Compound  Space group  Theory  Result
GaPdV6  Pm-3  r²SCAN  electrons per atom (filled shells, Ga 4p) 2.8; band centre from the Fermi level (filled shells, Ga 4p) -3.09 eV
Cu2PtPd8  C2/m  r²SCAN  magnetic moment 0.1 μB per atom
IrPrGe2  Immm  r²SCAN  nearest neighbours (Ir–Ge) 2.48 Å; nearest neighbours (Ge–Ge) 2.52 Å; nearest neighbours (Pr–Ge) 3.02 Å; nearest neighbours (Pr–Ir) 3.25 Å
CuCsPo  C2/m  r²SCAN shifted to the HSE06 gap + spin-orbit coupling  refractive index at long wavelengths 2.66; electronic permittivity 7.05; refractive index at 589 nm 2.81; birefringence at long wavelengths 0.686; birefringence at 589 nm 0.651; onset of direct absorption at 1 per μm 0.73 eV
In8PdCa2  P4/mmm  r²SCAN  volume 24 Å³ per atom
AgBS2  C2/c  r²SCAN+rVV10  electron density of states mass 1.1 m_e; effective density of conduction states at 300 K 2.7e+19 per cm³; distance to the next conduction band 0.73 eV; hole mass 0.70 m_e; hole density of states mass 1.3 m_e; effective density of valence states at 300 K 3.6e+19 per cm³
HfAg2Fr2Se4  C222  r²SCAN+rVV10  mean Bader charge (Fr) 0.80 e; mean Bader charge (Ag) 0.21 e; mean Bader charge (Hf) 1.91 e; mean Bader charge (Se) -0.98 e
Sc2NiCuC  P4/mmm  r²SCAN  electrons per atom (filled shells, Sc 3d) 1.9; band centre from the Fermi level (filled shells, Sc 3d) -2.35 eV; electrons per atom (filled shells, Ni 3d) 8.6; band centre from the Fermi level (filled shells, Ni 3d) -2.62 eV; electrons per atom (filled shells, Cu 3d) 9.7; band centre from the Fermi level (filled shells, Cu 3d) -3.07 eV
Zn4CuPt3La2  P-4m2  r²SCAN  states at Fermi level with spin-orbit coupling 0.52 per eV per atom; cohesive energy with spin-orbit coupling 4.01 eV/atom
Ga2Ag7Ba2  C2/m  r²SCAN  interband ε2 (3 eV) 5.5; interband ε2 (5 eV) 4.5
KSO3Cl (potassium chlorosulfonate)  Pnma  r²SCAN + spin-orbit coupling  valence spin splitting 0.00 meV; valence spin splitting coefficient α 0.00 eV Å; conduction spin splitting 0.00 meV; conduction spin splitting coefficient α 0.00 eV Å
CrBa3N3  P6_3/m  r²SCAN  colour CIELAB (L*) 58; colour CIELAB (a*) -5; colour CIELAB (b*) 8; colour CIELAB (C*) 9
Y3RuSi3  C2/m  r²SCAN  formation energy -0.9 eV per atom
Ca2Pt3AuGe4  P-4m2  r²SCAN  permittivity at 633 nm (ε1) -9.8; permittivity at 633 nm (ε2) 13
SnGe3S4  Pm  r²SCAN+rVV10  electron effective mass 0.64 electron masses
Zn2Au2Sr3P4  P-3m1  r²SCAN  mean Bader charge (Sr) 1.46 e; mean Bader charge (Au) -0.65 e; mean Bader charge (Zn) 0.62 e; mean Bader charge (P) -1.08 e
La2Pt2In  P4/mbm  r²SCAN  colour CIELAB (L*) 73; colour CIELAB (a*) 2; colour CIELAB (b*) 2; colour CIELAB (C*) 3
MgAg2F8  P2_1/c  r²SCAN  gap slope with pressure -54.2 meV/GPa; calculated gap slope with log volume 1.70 eV; calculated least direct gap slope with log volume 1.65 eV; hydrostatic bulk modulus 31.3 GPa
Mn4SiSb2  I4/mcm  r²SCAN  magnetic moment 0.0 μB per atom
CrMo4Nb  P4/mmm  r²SCAN  plasma frequency 5.80 eV; rms Fermi velocity 6.76 ×10⁵ m/s; resistivity times mean free path 11.0 ×10⁻¹⁶ Ω m²; lowest plasma frequency 5.27 eV; highest plasma frequency 6.04 eV; resistivity times mean free path along best axis 10.4 ×10⁻¹⁶ Ω m²
La4Sr2Sb3N2  I4/mmm  r²SCAN+rVV10  states at the Fermi level per eV per atom of its element (Sr 4d) 0.059; states at the Fermi level per eV per atom of its element (La 5d) 0.54; states at the Fermi level per eV per atom of its element (La 4f) 0.044; states at the Fermi level per eV per atom of its element (Sb 5s) 0.002; states at the Fermi level per eV per atom of its element (Sb 5p) 0.086; states at the Fermi level per eV per atom of its element (N 2p) 0.029
NH4InCl4  I41/a  r²SCAN+rVV10  electrons per atom (filled shells, In 5p) 0.8; band centre from the valence band top (filled shells, In 5p) -1.98 eV; electrons per atom (filled shells, Cl 3p) 5.5; band centre from the valence band top (filled shells, Cl 3p) -0.96 eV
Pb4Te3I2  C2/m  HSE  calculated band gap 1.6 eV
Ag3CoLa4  P4/mmm  r²SCAN  plasma frequency 3.69 eV; rms Fermi velocity 3.94 ×10⁵ m/s; resistivity times mean free path 15.6 ×10⁻¹⁶ Ω m²; lowest plasma frequency 2.73 eV; highest plasma frequency 4.08 eV; resistivity times mean free path along best axis 13.1 ×10⁻¹⁶ Ω m²